DFT results

At the PW91 level, HfLaNO<sub>2</sub> (space group Imma) (remark: doubtful) shows a CBM effective mass of 0.68 mₑ.

According to LDA, CO<sub>6</sub>Si<sub>2</sub> (space group C222) has a CBM effective mass of 1.66 mₑ.

At the GGA-PBEsol level, CeOS (space group F-43m) (remark: doubtful) shows a CBM effective mass of 3.31 mₑ.

At the rev-vdW-DF2 level, Ge<sub>4</sub>SSe<sub>2</sub>Te (space group Pm) (ε<sub>biax</sub> = +2% in the (001) plane) shows a CBM effective mass of 0.22 mₑ.